Calculated properties

Q: What does PET-OMat-S (machine-learned potential) give for a neutral Ti vacancy (site 3 of 3) in TaTi3Si4 [Pmmm] (32-atom cell, from the pure elements)?
A: The formation energy is 2.2 eV.

Q: What does DFT-PBE give for a neutral vacant Ge site (next to 4 Ge) in trigonal Ge₂Sn [P3̄m1, No. 164] (24-atom simulation cell, Sn-rich chemical potentials)?
A: The formation energy is 2.0 eV.